Computed values

## cubic AlP, -3% biaxial strain in the (001) plane
PBEsol results
D_calc: 2.431 g/cm3
avg. NN distance r_NN: 2.345 Å
minimum distance from Al to its nearest neighbors: 2.345 Å
largest Al–ligand distance in the first coordination shell: 2.345 Å
strain along the (001) plane normal: 2.982 %
lab value: unstrained AlP (cubic, F-43m): density = 2.4 g/cm³ (300 K)